DFT results

In experiments on Te (amorphous), the formation enthalpy is 2.7 kcal/mol (298 K). Within r2SCAN+rVV10, Te (space group P6_3mc) is found to have a formation energy of 0.1 eV per atom.